HSE06 on r2SCAN geometries run on amorphous indium gallium zinc oxide with an atomic ratio of In:Ga:Zn = 4:2:3, O atom (bonded to 2 In, 1 Ga and 1 Zn; 3.97 Å from the defect) at interstitial H (charge -1; as a hydroxyl; nearest metals Zn at 2.7 Å, Ga at 2.7 Å, Zn at 2.7 Å, In at 2.8 Å and In at 3.0 Å) (remark: such values missed their lab check; a learned potential made the glass; metals trap two of the electrons, and in HSE06 such forms are almost never as stable as charge +1; includes a lasting rearrangement of the glass; the sign means little, as η is near 1) finished: NQCC C_Q for ¹⁷O = 1.37 MHz
LAK on r2SCAN geometries run on amorphous indium gallium zinc oxide with an atomic ratio of In:Ga:Zn = 3:2:1, In atom (bonded to 5 O; 2.58 Å from the defect) at interstitial H (charge +1; as a hydroxyl; nearest metals Ga at 2.4 Å, In at 2.6 Å, Zn at 2.6 Å, Ga at 2.8 Å and In at 3.1 Å) (remark: such values missed their lab check, which had only other elements; a learned potential made the glass; the sign means little, as η is near 1) finished: ¹¹⁵In quadrupolar coupling constant C_Q = -144 MHz
ωB97M-V//ωB97X-D3(BJ) run on gaseous Mo(allyl)(CO)2, name: (allyl)dicarbonylmolybdenum (remark: not checked against measurements; a ground state's spin is unsure) finished: VIE = 7.18 eV, ionization energy (adiabatic) = 6.60 eV, vertical EA = 1.37 eV, adiabatic electron affinity (AEA) = 1.66 eV
DFT-r2SCAN run on WSi2 in I4/mmm, free-standing 0.82 nm diameter [110] nanowire, 18 atoms per repeat, as W6Si12 (remark: partly reconstructed from the ideal cut) finished: g(EF), electronic density of states per atom at the Fermi level = 0.517 states/(eV atom)
PBE0-D3(BJ)//ωB97X-D3(BJ) run on reactant complex of the gas-phase reaction Hf(CH3O)3Cp + Si(NH2)4 → Hf(NHSi(NH2)3)(CH3O)2Cp + CH3OH, singlet; second reactant: a molecular model of an amino group; surface modeled: silicon nitride (remark: not checked against measurements) finished: enthalpy change from the free reactants at 298 K = -47.0 kJ mol⁻¹
DFT-PBEsol run on Gd-doped wurtzite Al₀.₇₅Sc₀.₂₅N with Gd on 16.7% of cation sites, stress-free, one quasi-random Al28Sc12Gd8N48 cell, uniform polarization reversal through the layered hexagonal structure (remark: not checked against measurements) finished: ferroelectric switching barrier = 103.0 meV per formula unit, energy offset of the reversed-polarization state from the starting state, without dopant migration = -2.5 meV per formula unit
a collision-limit estimate on CCSD(T)//PBE0-D3(BJ) run on gas-phase reaction BH2(OtBu) → BH(OtBu) + H (remark: not checked against measurements) finished: maximum possible log10 k∞ at 200 °C, k∞ in s⁻¹ = -30.7, maximum possible log10 k∞ at 300 °C, k∞ in s⁻¹ = -22.4, maximum possible log10 k∞ at 400 °C, k∞ in s⁻¹ = -16.5
DFT-HSE06 run on low quartz (O₂Si), aluminum–boron complex (Al_Si–B_Si), charge -1, spin 1/2, about C1 symmetry, nucleus: Si with 4 O at 1.60 to 1.62 Å, 3.61 Å from the atom with the most spin (remark: HSE06, which gave the structure, may spread the hole too far; the isotropic part lacks core polarization) finished: ²⁹Si principal hyperfine coupling constant (smallest in magnitude) = 0.39 MHz, intermediate-magnitude principal value of the ²⁹Si hyperfine tensor = 2.19 MHz, ²⁹Si A-tensor eigenvalue of greatest magnitude = 2.49 MHz
transition-state theory on rev-vdW-DF2//r2SCAN+rVV10 run on a-Si₃N₄ with an areal density of 4.3 per nm² for NH₂ and 4.3 per nm² for NH, reaction N-H* + MoOF4 → N-MoOF3* + HF, 1.16 nm² cell, gas at 10 Pa (remark: this method missed its lab check on sticking probabilities; an electron probably moves on adsorption; its edge-sharing tetrahedra may be unusually reactive; one patch of a glass that a learned potential made; the slab has a lower form; with estimated vibrations) finished: Arrhenius activation energy for reaction from the adsorbed state (250 °C) = 0.70 eV, log10 of the surface reaction rate constant relative to the adsorbed state, k in s⁻¹, T = 250 °C = 7.4
rev-vdW-DF2 run on a single Mo adatom on bare TaC(100) (remark: the same calculation in r2SCAN+rVV10 missed its lab check on metal adatoms) finished: energy change on adsorbing an isolated atom on the surface (negative if bound) = -3.747 eV
ωB97X-D3(BJ) run on gaseous Ge(OH)(dmamp)⁻, doublet, rearranged, anion of: (1-dimethylamino-2-methyl-2-propoxo)(hydroxo)germanium (remark: the ion is at best metastable) finished: zero-point vibrational energy = 5.778 eV
rev-vdW-DF2 run on interstitial H at the coincidence interface of tetragonal MoSi2(110) with two sheets of graphene, one solute atom per 0.71 nm², matched at 4:13 surface cells, rotated by 13.9°, graphene strained by 2.1% and 1.8% (remark: not checked against measurements; an idealized interface, with no sites tried inside the graphene) finished: most negative segregation energy from an interstitial site in bulk MoSi₂ (negative if segregation is favoured) = -1.23 eV